DFT results

According to r2SCAN+rVV10, a 4-atom W cluster on hydroxylated monoclinic HfO2(-111), with 2.3 terminal OH and 2.3 bridging OH per nm² (unreacted with the surface) (remark: this method missed its lab check; rests on an intact structure that is metastable against reacting with the surface) has an energy of the heaped or upright form less the flat-lying form of -0.01 eV.